Calculated properties

With r2SCAN, we obtain for a neutral Li interstitial in CdZn5S6 (space group R3) (24-atom cell) a theoretical widest DOS gap near the Fermi level E_F of 2.391 eV and a theoretical energy of the lowest unoccupied state relative to the highest occupied state of 0.000 eV.
Calculations on the neutral V_{F} defect (next to 1 Li, 1 Na and 2 Y) in NaLiY₂F₈ (space group No. 63) (24-atom cell) with DSH yield a theoretical widest DOS gap near the Fermi level E_F of 8.026 eV, a theoretical energy of the lowest unoccupied state relative to the highest occupied state of 3.721 eV, a total spin moment m_s of the cell of 1 μB and a maximum local spin moment of 0.070 μB.
With mBEEF, we obtain for a neutral P-on-Ga antisite (site 2 of 2) in Ga3AlP2As2 (space group Cmm2) (32-atom cell) a theoretical widest DOS gap near the Fermi level E_F of 0.595 eV and a theoretical energy of the lowest unoccupied state relative to the highest occupied state of 0.383 eV.
Calculations on Y6ScGaN8 (space group R-3m) with vdW-DF2 yield a theoretical widest DOS gap near the Fermi level E_F of 0.442 eV and a theoretical energy of the lowest unoccupied state relative to the highest occupied state of 0.442 eV.